formula	case	theory	remark	result
amorphous HfO2 with 6.7 OH per nm²	reaction O-H* + HfCl4 → O-HfCl3* + HCl at a full inhibitor layer of benzoic acid (bound by PhCOOH + OH* → C7H5O2* + H2O; 5.0 per nm²), less one molecule per cell,, 1.19 nm² cell	HSE06-D3(BJ)//r2SCAN+rVV10	not checked against measurements; a surface atom is drawn up, over an unknown barrier; one patch of a glass that a learned potential made; the inhibitors move aside, over an unknown barrier	E(separated products) − E(separated reactants) 0.22 eV
clean (111) surface of copper	reaction SiC4H11* → C4H9* + SiH* + H* at a full inhibitor layer of butylsilane (bound by SiH3(nBu) → SiC4H11* + ½ H2; 6.1 per nm²), 1.48 nm² supercell	transition-state theory on rev-vdW-DF2//r2SCAN+rVV10	r2SCAN+rVV10 missed its lab check on layers' densities and losses; a higher saddle may lie on the way; a surface atom is also pulled from its site; other bonds change too; the products may lie far above their lowest places; with estimated vibrations	lg(k_rev/s⁻¹), T = 250 °C 7.5
clean TiN(100) surface	reaction [C6H6N]* + Si2Cl6 → Cl* + [C6H6N]Si(SiCl3)Cl2 at a full inhibitor layer of aniline (bound by aniline → C6H6N* + ½ H2; 4.5 per nm²), 1.78 nm² supercell	optB88-vdW//r2SCAN+rVV10	not checked against measurements; a higher saddle may lie on the way; its electronic state is in doubt	activation barrier relative to the adsorbed state 2.64 eV
amorphous SiO2 surface with an OH density of 4.1 nm⁻²	reaction [C6H6O3P]* + Ru(tmm)(CO)3 → [C6H6O3P]Ru(tmm)(CO)2* + CO (Ru(tmm)(CO)3 = tricarbonyl(trimethylenemethane)ruthenium) at a full inhibitor layer of phenylphosphonic acid (bound by PhPO3H2 + OH* → PC6H6O3* + H2O; 3.4 per nm²), less one molecule per cell,, 1.45 nm² supercell	r2SCAN+rVV10	not checked against measurements; an unconfirmed saddle; one patch of a glass that a learned potential made; the slab has a lower form	TS energy relative to separated reactants 0.91 eV; activation barrier relative to the adsorbed state 1.72 eV
clean (110) surface of tungsten	reaction Ru(tmm)(CO)3 → Ru(tmm)(CO)3* (between the inhibitors; Ru(tmm)(CO)3 = tricarbonyl(trimethylenemethane)ruthenium) at a full inhibitor layer of butanal (bound by butanal → C4H7O* + ½ H2; 4.0 per nm²), less one molecule per cell,, 10 Pa gas pressure, 1.48 nm² cell	transition-state theory on r2SCAN+rVV10	not checked against measurements; from a constrained structure, not a true saddle; the inhibitors move aside, over an unknown barrier; the top may be a constrained point on the way into the layer; the top may be too high; with estimated vibrations	log10 A (s⁻¹), reaction from the adsorbed state, 250 °C 13.5; decadic logarithm of the rate coefficient in s⁻¹ for reaction out of the adsorbed state at 250 °C 4.0
clean (0001) surface of ruthenium	reaction HfCl4 → HfCl3* + Cl* at a full inhibitor layer of 1,3-diisopropylimidazol-2-ylidene (bound by IiPr → C9H15N2* + ½ H2; 1.9 per nm²), less one molecule per cell,, 1.57 nm² supercell	rev-vdW-DF2//r2SCAN+rVV10	not checked against measurements	TS energy relative to separated reactants -2.65 eV; activation barrier relative to the adsorbed state 0.09 eV; ΔE_TS = E_TS(with inhibitor) − E_TS(without inhibitor), best site on each surface -0.33 eV; reaction energy with the products still adsorbed, referenced to the separated reactants -2.73 eV